{"formula": "bare β-Ga2O3(010)", "case": "Mo atom (in ClMoO2; bonded to 2 O and Cl, and to 2 O of the surface) of reacted MoO2Cl2 (split into ClMoO2 (on Ga and O) and Cl (on Ga)), coverage 0.73 per nm²", "xc": "HSE06 ΔSCF on r²SCAN+rVV10 geometries", "remark": "its lab check passed, but had no case like this; the surface is metastable, as it has a lower form; its calibration, in a metal, may not carry over; other products may be lower; less sure, as electrons probably drifted into a level that the hole pulls down; functionals disagree widely; less sure for a transition metal in a compound", "Mo 3d5/2 BE (vs. E_vac of the adsorbate-free surface, one-point calibration to experiment) [eV]": 239.25}
{"formula": "N on Si's site near the interface of SiO2 on Si(001) (model 3)", "case": "depth in Si = 3.9 Å, relative to interface 1", "xc": "TASK", "remark": "one site in one model; the same calculation in HSE06 missed its lab check", "(0/-1) charge transition level above the Si VBM [eV]": 0.51}
{"formula": "surface step SiH4* + F* → SiH3* + HF* on the Si/Ti-terminated (131) surface of C54 TiSi2, indexed with a < b < c", "xc": "r²SCAN+rVV10//rev-vdW-DF2", "remark": "not checked against measurements", "energy of reaction with all species adsorbed separately [eV]": 0.77}
{"formula": "monolayer WSe2 capped with amorphous HfO2", "case": "O atom (bonded to 3 Hf at 1.98 to 2.18 Å; 5.1 Å from the defect's centre; 3.3 Å into the amorphous HfO2 from the interface) at a Se vacancy with added 2 F (charge -1; spin moment 1 μB; 1.3 Å into the monolayer WSe2 from the interface) in a stack", "xc": "PBEsol ΔSCF on HSE06+D3(BJ) geometries", "remark": "atoms' shifts narrowly missed their lab check; one small model of the interface; the mean of any spin-split line", "ΔE_B(O 1s) relative to the same atom in the defect-free system [eV]": -0.64}
{"formula": "wurtzite ZnO with Na on 4.17% of the cation sites and Y on 4.17% of the cation sites", "case": "stress-free, one quasi-random Zn44Na2Y2O48 cell, uniform polarization reversal through the layered hexagonal structure", "xc": "GGA-PBEsol", "remark": "the same calculation in r2SCAN+rVV10 missed its lab check; real films switch at far lower fields", "intrinsic coercive field from the maximum slope of the switching path, forward [MV/cm]": 15.6, "intrinsic switching field from the maximum slope of the energy path, backward [MV/cm]": 15.4}
{"formula": "gaseous Ni(OH)(iPr-amd)", "case": "name: (N,N'-diisopropylacetamidinato)(hydroxo)nickel", "xc": "r²SCAN-D4//ωB97X-D3(BJ)", "remark": "not checked against measurements", "vertical IE [eV]": 7.24, "EA_ad [eV]": 0.86, "vertical photodetachment energy of the anion [eV]": 1.25}
{"formula": "amorphous indium gallium zinc oxide with an atomic ratio of In:Ga:Zn = 1:2:1", "case": "Ga atom (bonded to 5 O; 3.25 Å from the defect) at interstitial H (charge -1; as H on metal; nearest metals Ga at 1.6 Å, Zn at 2.2 Å, Zn at 2.6 Å, Ga at 3.1 Å and Ga at 3.2 Å)", "xc": "r²SCAN", "remark": "such values missed their lab check; a learned potential made the glass; usually not the lowest form at this charge; includes a lasting rearrangement of the glass", "⁷¹Ga C_Q [MHz]": 12.4, "electric field gradient asymmetry parameter": 0.33}
{"formula": "germanium (100)-(2×1) surface whose dimers each carry one OH and one H, with OH always on the same side of the row", "case": "etch step (*Ge)2(*GeH)Ge(OH) + HF(g) → (*Ge)2(*GeH)GeF + H2O(g) (HF replacing OH), Ge centre, initial d(Ge–O) = 1.80 Å, d(Ge–Ge) = 2.44, 2.45, 2.52 Å, breaking the bond initially 1.80 Å long, 1.28 nm² cell", "xc": "r²SCAN+rVV10", "change in outward dipole moment per cell from the initial surface to the transition state [e Å]": -0.01, "Hirshfeld partial charge on the reacting germanium in the transition state [e]": 0.20, "Hirshfeld partial charge on the reacting oxygen in the transition state [e]": -0.18, "Hirshfeld partial charge on the reacting fluorine in the transition state [e]": -0.30, "Hirshfeld partial charge on the reacting hydrogen in the transition state [e]": 0.12, "change in outward dipole moment per cell after the reaction step and removal of any gaseous product, relative to the surface before the step [e Å]": -0.19}